Computed values

Task: estimate the DFT (PBE) result for BSb (F-43m) (remark: without LO-TO splitting).
Answer: highest phonon wavenumber at q = 0 (without LO–TO splitting) 586 cm^-1

Q: What does GFN1-xTB (tight binding) give for CSi₉ (I4̄m2)?
A: The C44 is 64.56 GPa.

Task: estimate the DFT (PBEsol) result for CoGe (Pm3̄m).
Answer: cell volume per atom 12.0 Å³/atom

Task: estimate the MACE-MPA-0 (machine-learned potential) result for YAl₃O₆ (R3).
Answer: K0 184 GPa